First-principles data

Q: What does BEEF-vdW give for AuNi₂ZrHf (space group Cmmm, No. 65) (+1% biaxial strain in the (001) plane) (remark: doubtful)?
A: The electronic DOS in a window of about ±0.2 eV centered on the Fermi energy is 0.662 states/eV per atom.

Task: estimate the r2SCAN result for UCu2P2 (space group P-3m1) (+0.75% biaxial strain in the (10-10) plane).
Answer: theoretical band-gap energy 0.00 eV

Task: estimate the PBEsol result for Hg₃BeSeTe₃ (space group Amm2, No. 38) (at 2 GPa).
Answer: optical reflectivity at a wavelength of 589 nm 38.29 %, refractive index at a wavelength of 589 nm 3.546, extinction coefficient at 589 nm 1.523, refractive index at a wavelength of 193 nm 1.497 and extinction coefficient at 193 nm 2.233

Q: What does PBEsol+DMFT give for VCaNO₂ (space group I4/mcm, No. 140)?
A: The maximum dynamically screened moment of a d shell in the paramagnetic state is 0.041 μB and the largest instantaneous d-shell magnetic moment is 1.517 μB.

Task: estimate the r2SCAN result for Co3AuIn5Sn3 (space group Cm).
Answer: ρ 8.861 g/cm³, average nearest-neighbor distance 2.673 Å, unit cell dimension a 8.831 Å, b lattice parameter 8.870 Å, unit-cell parameter c 7.616 Å and conventional unit-cell parameter β 125.0 degrees

Q: What does r2SCAN give for SnY₂C (space group P6₃/mmc, No. 194)?
A: The mean atomic volume is 22.5 Å^3/atom.

Task: estimate the PBEsol result for Al₄CuNi₂Pt (space group P4mm, No. 99).
Answer: formation energy from the elements -0.63 eV/atom

Q: What does mBEEF give for In₂La₂Ge₂O (space group I4/mmm, No. 139) (remark: doubtful: it includes the strain energy of another functional's geometry)?
A: The formation energy from the elements is -0.86 eV/atom.

Q: What does r2SCAN give for 4H-Ag (+2% uniaxial strain along [11-20], other dimensions held)?
A: The electronic DOS in a window of about ±0.2 eV centered on the Fermi energy is 0.267 states/eV per atom, the average electron speed at the Fermi level is 14.33 10⁵ m/s, the E_strained − E_unstrained is 2.410 meV/atom and the uniaxial stress (tension positive) is 2.451 GPa.

Task: estimate the LDA result for FeCa₃N₃ (space group Cmcm, No. 63) (remark: doubtful: it includes the strain energy of another functional's geometry).
Answer: formation energy from the elements -1.08 eV/atom

Q: What does r2SCAN+D3(BJ) give for AsP3 (space group R3m) (-2.25% biaxial strain in the (0001) plane)?
A: The 50th-percentile optical transition energy is 4.538 eV and the average in-plane stress (tensile positive) is 0.446 GPa.

Q: What does r2SCAN give for RhCs₂Cl₂Br₄ (space group I4/mmm, No. 139)?
A: The theoretical band-gap energy is 0.00 eV.

Q: What does vdW-DF-cx give for Rb4IrO4 (space group C2/m)?
A: The magnetization M is 0.33 μB per atom.

Q: What does PBEsol+DMFT give for RuMn₄Zr₅ (space group P4/mmm, No. 123)?
A: The maximum dynamically screened moment of a d shell in the paramagnetic state is 0.844 μB, the largest instantaneous d-shell magnetic moment is 2.101 μB and the quasiparticle mass renormalisation is 1.593.

Task: estimate the HSE12s result for BiInHf₆ (space group Pm-3, No. 200) (on the lattice of Ti6InBi).
Answer: electronic DOS in a window of about ±0.2 eV centered on the Fermi energy 0.808 states/eV per atom

Task: estimate the PBEsol result for PbHgSe2 (space group I-42d).
Answer: mean atomic volume 33.7 Å^3/atom